DFT results

* IrW2B2 in Fddd: r2SCAN energy of formation 0.6 eV per atom
* HfSiS in P4/nmm: r2SCAN+rVV10 energy of formation -1.3 eV per atom
* ferric molybdate (Fe2Mo3O12) in Pm: r2SCAN+U energy of formation -1.8 eV per atom [experimental value: Fe2Mo3O12 (P21/c): formation enthalpy -702 kcal/mol, or -1.79 eV/atom (298 K)]
* LiRbSb2O6 in P-31m: r2SCAN energy of formation -1.8 eV per atom